Calculated properties

oxygen vacancy with incorporated nitrogen near the interface between amorphous Al2O3 and the amorphous InGaZnO4 beneath it, 0.4 Å into the amorphous Al2O3 from interface 2 by HSE (remark: one site in one model; shallow levels aren't counted; includes a wider rearrangement of the stack) => stable charge state at the a-InGaZnO4 VBM 4 e, most stable charge state when EF lies at the CBM of a-InGaZnO4 -1 e
an O vacancy with added H near the interface of amorphous SiO2 on amorphous InGaZnO4 (model 2), 5.7 Å into the amorphous SiO2 from interface 2 by HSE (remark: one site in one model; shallow levels aren't counted; the passivant doesn't stay bonded at the defect; its depth differs with its charge) => stable charge state at the a-InGaZnO4 VBM 3 e, most stable charge state when EF lies at the CBM of a-InGaZnO4 1 e